{"formula": "rock-salt NaBr", "sg": "Fm-3m", "xc": "BLYP", "remark": "of the electrons alone, at long wavelengths", "optical index n": 1.66, "Δn": 0.000, "experiment": "refractive index 1.641 (at 589 nm, 298 K)"}
{"formula": "Gd2CuO4", "sg": "I4/mmm", "case": "on the r2SCAN structure", "xc": "r²SCAN with independent particles and HSE06's gap, at 589 nm", "optical index n": 2.41, "Δn": 0.600}